{"formula": "sodium lithium silver fluoride NaLi₄Ag₃F₁₂", "sg": "Im3̄, #204", "xc": "r2SCAN", "nearest-neighbour Li–F distance [Å]": 1.99, "nearest-neighbour Ag–F distance [Å]": 2.04, "nearest-neighbour Na–F distance [Å]": 2.68}
{"formula": "intermetallic Ho₅Tl₃", "sg": "P6₃/mcm, #193", "xc": "r2SCAN", "calculated density [g cm⁻³]": 10.5}
{"formula": "cesium rubidium bismuth chloride Cs₂RbBi₂Cl₉", "sg": "P321, #150", "xc": "r2SCAN+rVV10", "5p orbital population per Cs atom (occupied states)": 6.0, "barycentre of the filled part of the Cs 5p band referenced to the valence band edge Ev [eV]": -6.78, "4p orbital population per Rb atom (occupied states)": 6.0, "barycentre of the filled part of the Rb 4p band referenced to the valence band edge Ev [eV]": -9.68, "6s orbital population per Bi atom (occupied states)": 2.0, "barycentre of the filled part of the Bi 6s band referenced to the valence band edge Ev [eV]": -9.06}
{"formula": "C₁₈H₂₈FeN₁₄O₂Se₂", "sg": "P1̄, #2", "xc": "r2SCAN+rVV10", "hole effective mass mh* at 13° from [010] [m0]": 2.1, "hole effective mass at 14° from the a* axis [m0]": 19}